DFT results

GGA-PBEsol gives the band of the antisymmetric C-H stretch of CH3 bonded to Si (6 modes per cell) at the reacting site before the step O-SiMe3* + Al2Me6 → O-Al2Me5* + SiMe4 (earlier: SiMe3(NMe2) binds at O-H and loses NMe2 as HNMe2) on low-cristobalite SiO2(101) (single-silanol coverage: 4.9 nm⁻²) (lateral cell size 1.6 nm²) a mean internuclear distance r of the bonds taking part in the stretch of 1.104 Å.